Q: What does HSE06 give for Sr3Fe2O4F2 in I4/mmm?
A: The highest spin moment of any atom is 3.713 Bohr magnetons.

Task: estimate the PBEsol+SOC result for UHg2 in P6/mmm, no. 191 (+2.4% (0001) biaxial strain).
Answer: calculated VBM–CBM gap 0.00 eV

Task: estimate the PET-OMat-S (machine-learned potential) result for TiTcPtAl in F-43m, no. 216.
Answer: longitudinal wave velocity of the polycrystalline aggregate 5.689 km s⁻¹, transverse acoustic velocity vT in polycrystalline form 3.159 km s⁻¹ and θD from elastic constants 428.3 K

Q: What does r²SCAN+D3(BJ) give for C14H16Cu2N8S4 in P-1?
A: The highest spin moment of any atom is 0.509 Bohr magnetons.

Q: What does MACE-MPA-0 (machine-learned potential) give for IrCu2Al4 in Cmmm, no. 65?
A: The isotropic shear modulus μ (Hill approximation) is 76.05 GPa, the aggregate Young's modulus Y (VRH) is 195.2 GPa, the Hill-averaged Poisson ratio is 0.283, the longitudinal wave velocity of the polycrystalline aggregate is 6.019 km s⁻¹, the transverse acoustic velocity vT in polycrystalline form is 3.310 km s⁻¹ and the θD from elastic constants is 449.4 K.

Q: What does MACE-MPA-0 (machine-learned potential) give for Zr2WAg in P4/mmm, no. 123?
A: The C44 is 35.72 GPa, the Hill-averaged Poisson ratio is 0.360, the longitudinal wave velocity of the polycrystalline aggregate is 3.990 km s⁻¹, the transverse acoustic velocity vT in polycrystalline form is 1.867 km s⁻¹ and the θD from elastic constants is 231.9 K.

Q: What does rSCAN give for zinc blende Si0.5Ge0.5 in F-43m, no. 216 (remark: doubtful: it includes the strain energy of another functional's geometry)?
A: The total energy with respect to the P4322-ordered phase is 4.573 meV atom⁻¹.

Q: What does DD-r²SCANH give for SrHgS2O8 in R-3, no. 148?
A: The calculated VBM–CBM gap is 6.27 eV.

Task: estimate the OFR2 result for VAu in P4/mmm, no. 123 (-1.5% axial strain in the [001] direction).
Answer: V/N 14.9 Å3/atom

Task: estimate the B3LYP result for MgHg2ZnTe4 in Pmm2, no. 25 (uniaxially strained by -3% along [001], zero transverse strain).
Answer: calculated VBM–CBM gap 1.53 eV

Task: estimate the optB88-vdW result for RhGe4 in P3121, no. 152.
Answer: calculated VBM–CBM gap 0.00 eV
Measurements on it find a band gap of 0 eV (hexagonal, a metal, no gap).

Q: What does HSE06+D3(BJ) give for C6H5N3OS in P21, no. 4?
A: The calculated Eg (direct) is 3.555 eV.

Task: estimate the PBEsol result for VGe2 in P6222, no. 180 (+1% (0001) biaxial strain).
Answer: V/N 14.4 Å3/atom

Task: estimate the PET-OMat-S (machine-learned potential) result for YB2 in P6/mmm, no. 191 (same cell size and shape as NpB2).
Answer: C44 169.2 GPa, Hill-averaged Poisson ratio 0.188, longitudinal wave velocity of the polycrystalline aggregate 8.499 km s⁻¹, transverse acoustic velocity vT in polycrystalline form 5.268 km s⁻¹ and θD from elastic constants 781.1 K

Q: What does PET-OMat-S (machine-learned potential) give for In4NSb3 in I222, no. 23 (at 2 gigapascals)?
A: The V/N is 24.1 Å3/atom.

Q: What does MS0 give for CdCu2O3 in Pmmn, no. 59 (remark: doubtful: it includes the strain energy of another functional's geometry)?
A: The heat of formation is -0.77 eV per atom.

Task: estimate the MACE-MPA-0 (machine-learned potential) result for Ti8Co7Ir in I4/mmm, no. 139.
Answer: V/N 13.5 Å3/atom

Q: What does HSE06 give for Na3GaI4 in I4/mmm, no. 139 (-1.5% axial strain in the [110] direction)?
A: The V/N is 34.7 Å3/atom.

Q: What does r2SCAN give for UPtSb in P63/mmc, no. 194 (remark: doubtful: this method may have relaxed the cell to another structure than the given one)?
A: The min. optical phonon freq. at Γ (imag. as negative) is 66.64 cm^-1.

Task: estimate the vdW-DF-cx result for Co3CuInSb in P3m1, no. 156.
Answer: near-Fermi-level density of states (DOS, window half-width ≈ 0.2 eV) 0.829 states/eV per atom, spin polarisation in the vicinity of the Fermi level 11.06 % and highest spin moment of any atom 0.441 Bohr magnetons

Q: What does r2SCAN give for ordered CoGa0.2Al0.8 in P4/mmm, no. 123?
A: The heat of formation is -0.47 eV per atom.

Task: estimate the PBEsol result for Be2BO3H in R-3c (+1.5% biaxial strain in the (0001) plane).
Answer: harmonic average of the effective mass of holes over crystal directions 1.462 m_e, E_strained − E_unstrained 5.108 meV atom⁻¹ and mean in-plane stress σ∥ (positive = tensile) 5.856 GPa

Q: What does PBEsol give for Ti2Nb3Ru5 in P4/mmm?
A: The incompressibility is 247 GPa.

Q: What does r2SCAN give for HgGaC4N4S4 in I-4?
A: The near-Fermi-level density of states (DOS, window half-width ≈ 0.4 eV) is 0.195 states/eV per atom.

Q: What does r2SCAN give for MgSc4Ir2 in R-3m, no. 166?
A: The a is 4.662 Å, the cell length c is 22.02 Å, the density ρ is 7.072 g/cm³ and the average nearest-neighbor distance is 2.736 Å.

Q: What does r2SCAN give for Cd2Sn2SiO8 in C2/m, no. 12?
A: The minimum first-shell distance around Sn is 1.970 Å and the largest Sn–ligand distance in the first coordination shell is 2.274 Å.

Q: What does PBEsol give for Zr2CoPtCu2In2 in P-4m2, no. 115 (same cell size and shape as Zr2CoPtCu2Al2)?
A: The calculated VBM–CBM gap is 0.00 eV.

Q: What does HSE06 give for Tl2PdF3I in Amm2, no. 38 (same cell size and shape as Cs2PdF3I)?
A: The calculated VBM–CBM gap is 2.16 eV.

Task: estimate the PET-MAD-S 1.6 (machine-learned potential) result for ordered Hg0.75Zn0.25S in Amm2, no. 38.
Answer: V/N 24.3 Å3/atom

Q: What does r2SCAN give for Ta5C3P2 in R-3m, no. 166 (+1.5% axial strain in the [0001] direction)?
A: The ⟨ε⊥⟩ is -0.514 %.

Q: What does r2SCAN give for Lu2S2Te in P-3m1?
A: The min. optical phonon freq. at Γ (imag. as negative) is 74.37 cm^-1.

Q: What does r2SCAN give for LiP3O8 in C2/m, no. 12?
A: The V/N is 11.1 Å3/atom.